We ran rev-vdW-DF2 on O absorbed interstitially just under the (100) surface of Pd (O coverage of 1.6 atoms/nm², most favorable site 2.15 to 4.3 Å beneath the surface) and found that its height of O above the clean surface's top atoms is -2.80 Å, its distance from O to the nearest Pd is 1.96 Å and its Bader charge of O is -0.69 e.

When atomic O on the Si-terminated C54-TiSi2(111) surface (axes a < b < c, the most weakly bound atom of an adsorbed layer of 4.4 O atoms/nm² (3 per cell), with the others left on the surface, most stable site) is calculated with rev-vdW-DF2 (remark: the clean surface is partly reconstructed), the height of O above the clean surface's top atoms is -0.39 Å, the distance from O to the nearest Si is 1.70 Å, the distance from O to the nearest Ti is 1.99 Å, the distance from O to the nearest other O of the layer is 2.50 Å and the Bader charge of O is -1.43 e.

We ran rev-vdW-DF2 on O in place of one Ru atom in the top plane of the stepped Ru(10-15) surface (O relaxes off the site) and found that its height of O above the clean surface's top atoms is 0.99 Å, its displacement of O from the lattice site is 2.11 Å, its distance from O to the nearest Ru is 1.89 Å, its Bader charge of O is -0.79 e and its largest displacement of a host atom is 0.15 Å.

We ran rev-vdW-DF2 on O_Rh in Rh(111) (site depth 2.2 Å) (structural relaxation displaces oxygen from the site) and found that its height of O above the clean surface's top atoms is -0.92 Å, its displacement of O from the lattice site is 1.24 Å, its distance from O to the nearest Rh is 1.94 Å, its Bader charge of O is -0.73 e and its largest displacement of a host atom is 0.13 Å.

When subsurface interstitial O under the Ru/Si-terminated CsCl-type RuSi(110) surface (1.4 O atoms/nm², lowest-energy site within 2.15 Å below the surface) is calculated with rev-vdW-DF2, the height of O above the clean surface's top atoms is -1.21 Å, the distance from O to the nearest Si is 1.81 Å, the distance from O to the nearest Ru is 2.07 Å and the Bader charge of O is -1.49 e.

We ran rev-vdW-DF2 on the transition state for diffusion of O into the Cu(110) surface (1.8 O atoms/nm², between its most stable site on the surface and that up to 2.15 Å deep) and found that its height of O above the clean surface's top atoms is -1.50 Å, its distance from O to the nearest Cu is 1.94 Å and its Bader charge of O is -1.01 e.

When the transition state for diffusion of O into the Al/Ni-terminated NiAl(110) surface (the most weakly bound atom of an adsorbed layer of 10.0 O atoms/nm² (7 per cell), with the others left on the surface, between its most stable site on the surface and that up to 2.15 Å deep) is calculated with rev-vdW-DF2 (remark: the saddle leads to a state with another adatom moved), the height of O above the clean surface's top atoms is 0.87 Å, the distance from O to the nearest Al is 1.76 Å, the distance from O to the nearest Ni is 1.80 Å, the distance from O to the nearest other O of the layer is 2.44 Å and the Bader charge of O is -1.43 e.

When atomic O on the W(110) surface (1.8 O atoms/nm², most stable site) is calculated with rev-vdW-DF2, the height of O above the clean surface's top atoms is 1.23 Å, the distance from O to the nearest W is 2.06 Å and the Bader charge of O is -1.10 e.